Computed values

EtSH adsorbed on fluorinated rutile TiO2(110), with 5.2 terminal F and 5.2 bridging F per nm², coverage 0.87 per nm², intact
functional: r2SCAN+rVV10
remark: the surface is metastable, as it has a lower form
shortest bond from adsorbate S to surface Ti: 2.83 angstrom
length of the shortest S-H···F H-bond, measured from the adsorbate H atom to the acceptor: 2.14 angstrom

rutile TiO2–SiO2 with (100) superlattice ordering, 2 and 1 cation planes in turn, stress-free, space group Pnnm, the ideal rutile cell's axes
functional: PBEsol on r2SCAN+rVV10 geometries
remark: not checked against measurements
mean O Born charge Z* parallel to a: -2.50 e
mean oxygen dynamical effective charge along the b axis: -2.45 e
average c-axis Born charge of oxygen: -3.23 e

gas-phase dissociative ionization e⁻ + Zr(CF3)(OMe)3 → Zr(CF3)(OMe)2⁺ (rearranged) + OCH3 + 2 e⁻
functional: B2GP-PLYP-D3(BJ)//ωB97X-D3(BJ)
remark: not checked against measurements
thermochemical onset at 0 K: 10.05 eV

clean molybdenum (110) surface, reaction Ti(NMe2)4 → Ti(NMe2)3* + NMe2* (Ti(NMe2)4 = tetrakis(dimethylamido)titanium), 1.12 nm² cell
functional: RPBE//r2SCAN+rVV10
remark: r2SCAN+rVV10 missed its lab check on barriers
ETS − EIS, with the adsorbed state as initial state (IS): 0.46 eV
transition-state energy referenced to the reactants at infinite separation: 0.50 eV